Calculated properties

Compound, Symmetry, Case, Method, Remark, Result
ZrVO4, Pc, -, HISS, -, largest local spin magnetic moment μ_spin 0.834 μB
Ca3Zn, Pm-3m, lattice parameters set to Ca3Mg values, DFT (LDA), doubtful, mean Fermi velocity ⟨vF⟩ 2.982 10⁵ m/s
In3Ga2AsSb4, R3m, -1.5% uniaxial strain along [0001], DFT-r2SCAN, -, avg. transverse strain εT 0.340 %
Ti2IrAl5, C222, -, DFT-r2SCAN, -, electron-phonon resistivity at 300 K 46 μΩ-cm